First-principles data

Calculations on orthorhombic MgCoO2 [Ama2] with MACE-MPA-0 (machine-learned potential) (remark: without LO-TO splitting) yield an ω_max(Γ) of 548 1/cm.
With MACE-MPA-0 (machine-learned potential), we obtain for Pb2ZnS3 [I4/mmm] (remark: without LO-TO splitting) an ω_max(Γ) of 330 1/cm.
Calculations on tetragonal ScBiO2Te [I4mm] with MACE-MPA-0 (machine-learned potential) (remark: without LO-TO splitting) yield an ω_max(Γ) of 456 1/cm.
With DFT-PBEsol, we obtain for rhombohedral HgZnSSe [R3m] (-3.6% axial strain along [0001] at fixed cross-section) (remark: without LO-TO splitting) an ω_max(Γ) of 286 1/cm.